| formula | space group | case | method | remark | result |
|---|---|---|---|---|---|
| orthorhombic In4P2AsSb | No. 25 | - | GGA-PBEsol | - | volume 28.2 Å³ per atom |
| tetragonal Sn2ZnRh4Fe | No. 123 | - | r2SCAN meta-GGA | not the ground state | energy of formation -0.43 eV per atom |
| K3NiO2 | P42/mnm | -3% biaxial strain in the (110) plane, other dimensions held | GGA-PBEsol | - | mean distance to the nearest neighbour 2.172 Å; shortest distance from O to its first shell of neighbours 1.725 Å; longest distance from O to its first shell of neighbours 1.744 Å |
| trigonal YGeTaO6 | No. 162 | - | DFT-LDA | - | theoretical band gap 2.92 eV |